compound & symmetry & method & result \\
\hline
LaSeS & P4/nmm & r2SCAN meta-GGA & nearest neighbours (Se–Se) 2.93 Å; nearest neighbours (La–S) 2.95 Å \\
La2ScNi9 & R-3m & r2SCAN meta-GGA & nearest neighbours (Ni–Ni) 2.38 Å; nearest neighbours (Sc–Ni) 2.82 Å; nearest neighbours (La–Ni) 2.85 Å \\
InSn3Cl7 & C2/m & r2SCAN+rVV10 & nearest neighbours (Sn–Cl) 2.80 Å; nearest neighbours (In–Cl) 3.11 Å \\
ZrMn3 & P1 & r2SCAN meta-GGA & nearest neighbours (Mn–Mn) 2.46 Å; nearest neighbours (Zr–Mn) 2.90 Å \\
C9H5N2NiS2 & C2/c & r2SCAN+rVV10 & nearest neighbours (C–H) 1.08 Å; nearest neighbours (C–N) 1.16 Å; nearest neighbours (C–C) 1.38 Å; nearest neighbours (C–S) 1.72 Å; nearest neighbours (Ni–C) 2.06 Å \\
LiAlSbS4 & Imma & r2SCAN meta-GGA & nearest neighbours (Li–S) 2.40 Å; nearest neighbours (Al–S) 2.43 Å; nearest neighbours (Sb–S) 2.62 Å \\
HfRhPtIn & I-4m2 & r2SCAN meta-GGA & nearest neighbours (Hf–Pt) 2.84 Å; nearest neighbours (Hf–Rh) 2.84 Å; nearest neighbours (Rh–In) 2.84 Å \\
Rb3AuH & P2_1/m & r2SCAN+rVV10 & nearest neighbours (Rb–H) 2.86 Å; nearest neighbours (Rb–Au) 3.39 Å \\
Cr4Zr3NbF24 & Pm & r2SCAN+U & nearest neighbours (Nb–F) 1.92 Å; nearest neighbours (Zr–F) 1.96 Å; nearest neighbours (Cr–F) 1.99 Å \\
Fe4Ni15Pt & P4/mmm & r2SCAN meta-GGA & nearest neighbours (Fe–Ni) 2.46 Å; nearest neighbours (Ni–Ni) 2.47 Å; nearest neighbours (Ni–Pt) 2.50 Å \\
magnesium hydride & Pbca & r2SCAN meta-GGA & nearest neighbours (Mg–H) 1.90 Å \\
NiPdZnAl & P4mm & r2SCAN meta-GGA & nearest neighbours (Ni–Al) 2.47 Å; nearest neighbours (Ni–Zn) 2.50 Å; nearest neighbours (Pd–Al) 2.60 Å \\
C16H28N6O18P4Zn2 & P-1 & r2SCAN+rVV10 & nearest neighbours (Zn–O) 1.95 Å \\
BaYMnS4 & P-1 & r2SCAN meta-GGA & nearest neighbours (Mn–S) 2.23 Å; nearest neighbours (Y–S) 2.74 Å; nearest neighbours (Ba–S) 3.05 Å \\
TlMg4Mn6O15 & R32 & r2SCAN+U & nearest neighbours (Mn–O) 1.91 Å; nearest neighbours (Mg–O) 2.08 Å; nearest neighbours (Tl–O) 3.14 Å \\
tin ditelluride & P2_1/m & r2SCAN+rVV10 & nearest neighbours (Sn–Te) 2.93 Å; nearest neighbours (Te–Te) 3.02 Å \\
TiRuIrPt & Pmmm & r2SCAN meta-GGA & nearest neighbours (Ir–Pt) 2.72 Å; nearest neighbours (Ti–Ru) 2.72 Å \\
TlCeBr6 & R-3 & r2SCAN+rVV10 & nearest neighbours (Ce–Br) 2.80 Å; nearest neighbours (Tl–Br) 2.90 Å \\
Y2RhPt9 & P4/mmm & r2SCAN meta-GGA & nearest neighbours (Pt–Pt) 2.77 Å; nearest neighbours (Rh–Pt) 2.77 Å; nearest neighbours (Y–Pt) 2.85 Å \\
Ti5N3H2 & R-3m & r2SCAN meta-GGA & nearest neighbours (Ti–N) 2.07 Å; nearest neighbours (Ti–H) 2.13 Å \\
SrNiGa2 & Cmcm & r2SCAN meta-GGA & nearest neighbours (Ni–Ga) 2.45 Å; nearest neighbours (Sr–Ni) 3.03 Å \\
Tl2CePuSe4 & P2/m & r2SCAN+rVV10 & nearest neighbours (Pu–Se) 2.94 Å; nearest neighbours (Ce–Se) 2.97 Å; nearest neighbours (Tl–Se) 3.30 Å \\
Rb7Mn12Sb12 & C2/m & r2SCAN+rVV10 & nearest neighbours (Mn–Sb) 2.66 Å; nearest neighbours (Rb–Sb) 3.59 Å \\
TlInSnBr6 & P312 & r2SCAN+rVV10 & nearest neighbours (In–Br) 2.70 Å; nearest neighbours (Sn–Br) 2.97 Å; nearest neighbours (Tl–Br) 3.26 Å \\